- H-covered Si(001)-2×1, strained by −1.5% in its plane, reaction Si3H8(g) + H* → SiH3* + Si2H6(g) (exchange with a surface group; the molecule's Si atom gives one of its own H atoms to the leaving group, and takes the surface's) at a surface Si atom, 2.29 nm² cell: r²SCAN+rVV10 (remark: not checked against measurements) binding energy before reaction (negative if bound) -0.41 eV, E(separated products) − E(separated reactants) -0.23 eV, product-complex energy relative to the separated reactants (products adsorbed, not yet desorbed) -0.51 eV, energy needed to release the adsorbed product into the gas phase 0.29 eV
- (101) surface of α-cristobalite SiO₂ with a single-silanol density of 4.9 nm⁻², N atom (in C9H23HfN3; bonded to 2 C and Hf) of the adsorbed product of the step O-Hf(NEtMe)3* + H → O-Hf(NEtMe)2(NMeCHMe)* + H2 (earlier: Hf(NEtMe)4 binds at O-H and loses NEtMe as HNEtMe), adsorbed at an areal density of 0.61/nm²: r²SCAN ΔSCF on r²SCAN+rVV10 geometries (remark: its lab check passed, but had no case like this; the product may have lower forms) nitrogen 1s ionisation energy referred to the adsorbate-free surface's vacuum level after calibration against a single measured line 402.64 eV
- hexagonal Si₃N₄ (P6₃/m), β-Si₃N₄ structure, equibiaxial tensile strain in the (101̄0) plane, out-of-plane lattice relaxed: r²SCAN perpendicular strain ε⊥ at an in-plane biaxial strain of 0.8% -0.6 %, perpendicular strain ε⊥ at an in-plane biaxial strain of 2% -1.4 %, perpendicular strain ε⊥ at an in-plane biaxial strain of 4% -2.8 %, perpendicular strain ε⊥ at an in-plane biaxial strain of 6% -4.2 %, perpendicular strain ε⊥ at an in-plane biaxial strain of 8% -5.6 %, perpendicular strain ε⊥ at an in-plane biaxial strain of 10% -7.0 %
- Ni(dmap)2 adsorbed on Al/Ni-terminated NiAl(110) precovered with 12.2 Al per nm², 1.64 nm² cell, dmap: 1-dimethylamino-2-propoxide: rev-vdW-DF2 shortest O-Al distance (adsorbate O, surface Al) 1.87 Å, d(C–C) in the adsorbate 1.52 Å, longest Ni-O bond length in the adsorbate 1.93 Å, longest C-O bond length in the adsorbate 1.45 Å, longest Ni-N bond length in the adsorbate 1.96 Å, longest C-N bond length in the adsorbate 1.50 Å
- bimolecular gas-phase insertion step SiF₂ + MoO₂I₂ → MoO₂(SiF₂I)I: ωB97X-D3(BJ) distance between the Mo and I atoms of the reacting bond in the first reactant 2.57 Å, Mayer bond order in reactant 1 of the Mo–I bond involved in the reaction 1.12, Mo Hirshfeld charge (first reactant) 0.75 e
- non-crystalline Al₂O₃, one H2O molecule: r²SCAN+rVV10 (remark: not checked against measurements; a learned potential made the glass; for the intact gas, which may also react with the glass; may be too low, as a cell with no path isn't counted; in some cells the gas reacts beyond the saddle, or a lower path may be missing) barrier to permeation (highest point of the easiest path through the glass, relative to the free gas, median from one cell) 1.99 eV, barrier to permeation with zero-point energy (highest point of the easiest path through the glass, relative to the free gas, median from one cell) 2.15 eV, barrier to diffusion (highest point of the easiest path through the glass, relative to the lowest site, median from one cell) 3.22 eV, barrier to diffusion with zero-point energy (highest point of the easiest path through the glass, relative to the lowest site, median from one cell) 3.24 eV
- a-InGaZnO₄ (cooling rate 270 K/ps), Zn atom (neighbours O at 1.90, 1.91, 1.99 and 2.22 Å; nearest metal Zn at 2.68 Å; 2.7 Å from the defect) at an O vacancy (charge +2; the missing O was bonded to 2 Ga and 1 Zn; nearest metals Ga at 2.1 Å, Ga at 2.7 Å, Zn at 2.7 Å, Ga at 3.4 Å and Zn at 3.9 Å): HSE06 ΔSCF on r²SCAN geometries (remark: not checked against measurements; a learned potential made the glass; without the cell's charged background, about 0.2 eV higher per unit of positive charge) Zn 2p chemical shift in binding energy, referenced to the average of all Zn sites in the defect-free film 0.33 eV
- dissociation of an isolated TaF₅(AsH₃) molecule into TaF₄(AsH₃) and F⁻ upon capture of a free electron: B2GP-PLYP-D3(BJ)//ωB97X-D3(BJ) (remark: not checked against measurements) thermochemical reaction threshold ΔE(0 K) 2.86 eV
- the gas-phase dissociation MgBr → Mg + Br: ωB97M-V//ωB97X-D3(BJ) (remark: not checked against measurements) bond cleavage energy at 0 K 2.39 eV
- cubic Cu₂O (Pn3̄m), N_O-N_O, charge -1, D2d symmetry, atom: the other of the defect's two N, with 4 Cu as neighbours: r²SCAN (remark: a nearby empty level may soften the modes too much) highest single-atom vibrational wavenumber with all other atoms frozen 651 1/cm, middle principal Einstein frequency of the atom with the rest of the lattice held fixed 648 1/cm, lowest principal Einstein frequency of the atom with the rest of the lattice held fixed 627 1/cm
- interstitial F in amorphous In2O3, at a site where it rests at charge -1 as a fluoride ion, with F bonded to In at 2.29 Å, In at 2.31 Å, In at 2.35 Å, Fermi level at the conduction band minimum, against ½F2: HSE06 (relaxed in HSE06) (remark: a learned potential made the glass; not checked against measurements; one site in one model) E_form, charge state -1 -2.88 eV
- SiGe (F-43m) with Sb on 6.25% of the Si sites (1.5×10²¹ cm⁻³), ordered alloy, periodic array of neutral dopants, at the undoped r2SCAN lattice, no spin-orbit coupling: r²SCAN (remark: not checked against measurements) Fermi energy referenced to the CBM (RBA, dopant-free host, same electron density) 0.359 eV, DOS(EF) of the pristine host under equivalent rigid-band electron doping 6.9e+21 per eV per cm³